Calculated properties

Si$_2$CN$_4$ in Aea2, +2.4% uniaxial strain along [100]
functional: r2SCAN
softest optical mode frequency at q = 0 (negative if unstable): 102.5 cm^-1

TiSiC2 in Pmn21
functional: HSE06
electron band mass: 0.54 mₑ

TiCu$_2$Ga in Fm$\bar{3}$m
functional: PBEsol
electron-phonon interaction constant lambda: 0.323
electronic mean free path at room temperature: 6.088 nm

MoCo in Pmma
functional: HSE06
cell volume per atom: 12 Å3/atom

Li$_2$O (lithia) in P4$_2$/mnm, -3.6% biaxial strain in the (110) plane
functional: r2SCAN
computed minimum direct energy gap: 4.032 eV

SrCo2Ge2 in I4/mmm
functional: MACE-MPA-0 (machine-learned potential)
remark: without LO-TO splitting
maximum zone-center phonon frequency (no LO-TO splitting): 258 cm^-1

ScTi$_2$Nb$_3$Mo$_3$Ga$_3$ in Cmm2
functional: r2SCAN
formation enthalpy: -0.3 eV per atom

In3Al2P5 in R3m
functional: PBEsol
cell volume per atom: 23 Å3/atom

NaIrTe$_2$ in P6$_3$/mmc
functional: PBEsol
electron band mass: 0.21 mₑ

Pb$_2$Sn$_2$SSe$_3$ in Pmm2, +1.5% uniaxial strain along [010], other dimensions held
functional: PET-OMat-S (machine-learned potential)
remark: without LO-TO splitting
maximum zone-center phonon frequency (no LO-TO splitting): 184 cm^-1

KIrTe$_2$ in P$\bar{3}$m1
functional: SG4
cell volume per atom: 28 Å3/atom

Cs$_4$Sn$_3$PbSb$_4$ in P3m1, -2.4% biaxial strain in the (10-10) plane
functional: PBEsol
E$_{strain}$: 5.022 meV per atom
avg. in-plane stress (+ = tension): -0.842 GPa

B11 TiAu in P4/nmm
functional: PBEsol
cell parameter a: 3.305 Å
cell length c: 6.014 Å
calculated density: 12.38 g/cm³
mean nearest-neighbour distance: 2.702 Å
observed: a = 3.33 Å (TiCu type (B11), room-temperature phase)

ZrNbN$_2$ in P$\bar{6}$, on the lattice of ZrWN2
functional: TPSS
density of states within about 0.4 eV of the Fermi energy: 0.408 states/eV per atom

ZrPt$_2$Se$_5$Te in Cm
functional: evGW@r2SCAN
computed band gap: 1.2 eV

RePtMo2S8 in P-6m2
functional: rVV10
formation enthalpy: -0.5 eV per atom